Task: estimate the r2SCAN meta-GGA result for BaW2O6(TeO3) in Pnma.
Answer: Vzz(Ba) -5.79 ×10²¹ V/m², Ba-site field-gradient asymmetry parameter 0.81, magnitude of CQ(Ba) 33.0 MHz, highest pure quadrupole resonance frequency of barium 18.2 MHz, Vzz(Te) -43.6 ×10²¹ V/m² and Te-site field-gradient asymmetry parameter 0.29

Task: estimate the r2SCAN meta-GGA result for Ca5LaAu6 in Cmmm.
Answer: Ca 3d partial density of states at the Fermi level per eV per Ca atom 0.54, La 5d partial density of states at the Fermi level per eV per La atom 1.31, La 4f partial density of states at the Fermi level per eV per La atom 0.14 and Au 5d partial density of states at the Fermi level per eV per Au atom 0.063

Q: What does r2SCAN meta-GGA give for Sc2Ir3Si4 in Cmce?
A: The absorptive part of the interband relative permittivity at 3 eV is 12 and the absorptive part of the interband relative permittivity at 5 eV is 10.

Q: What does r2SCAN+rVV10 give for K3La3HfTe8 in R-3m?
A: The ΔHf is -1.55 eV atom⁻¹.